Computed values

hexagonal Laves phase MgIr2; r2SCAN; room-temperature resistivity: 37.0 uOhm cm
intermetallic Y2MgCu2 in P4/mbm; r2SCAN; room-temperature resistivity: 46.0 uOhm cm
tetradymite-type Hf2PTe2 in R-3m; r2SCAN; room-temperature resistivity: 42.0 uOhm cm
La3SnTe2 (lanthanum tin telluride) in Immm; r2SCAN; room-temperature resistivity: 28.0 uOhm cm